When the initial uptake of Hf(NO3)4 with no inhibitor on bare TiN(100) versus amorphous SiO₂ with 4.1 OH per nm² (p_precursor = 10 Pa) is calculated with transition-state theory on rev-vdW-DF2//r2SCAN+rVV10 (no better than guessing on published processes) (remark: this method missed its lab check on sticking probabilities; first steps on ideal surfaces, not a film's selectivity; one patch of a glass that a learned potential made; the slab has a lower form; this approach missed its lab check on selectivity; uptake on TiN(100) may be too high), the decades of uptake selectivity, TiN(100) over SiO₂, at 150 °C is 4.7, the decades of uptake selectivity, TiN(100) over SiO₂, at 250 °C is 5.0 and the decades of uptake selectivity, TiN(100) over SiO₂, at 350 °C is 5.2.